Calculated properties

rhombohedral HgCdSSe [R3m] was studied in PET-OMat-S+D3(BJ) (machine-learned potential), where its E_f equals -0.39 eV per atom.
trigonal HgZn5S3Te3 [P3m1] was studied in PBE, where its E_f equals -0.48 eV per atom.
trigonal Co8MoNbTa2 [P3m1] was studied in PET-OMat-S (machine-learned potential), where its E_f equals -0.14 eV per atom.
Within PBEsol, rhombohedral Rb2SeCl3I3 [R3m] is found to have an E_f of -1.02 eV per atom.
Within PBE+D3(BJ), orthorhombic GaCuSSe [Ama2] (remark: doubtful: it includes the strain energy of another functional's geometry) is found to have an E_f of -0.49 eV per atom.
Within PBE+D3(BJ), tetragonal SnCaF4 [P4/nmm] is found to have an E_f of -3.07 eV per atom.
Within PET-OMat-S (machine-learned potential), hexagonal PbAlCr4C2 [P-6m2] is found to have an E_f of 0.05 eV per atom.
orthorhombic MoWTe4 [Pmn2_1] was studied in PBE+D3(BJ), where its E_f equals -0.17 eV per atom.